First-principles data

Q: What does ωB97M(2) with measured sublimation enthalpies and rev-vdW-DF2's formation energy of the solid give for the reaction of 5 Ti(N(CH$_3$)$_2$)4 with 12 SiHCl$_3$, both gaseous, to give solid Ti$_5$Si$_3$ plus 9 SiCl$_4$, 20 CH$_3$NCH$_2$ and 16 H$_2$ in the gas phase (remark: the same calculation in ωB97M-V missed its lab check)?
A: The reaction enthalpy at 298 K is 22.58 eV.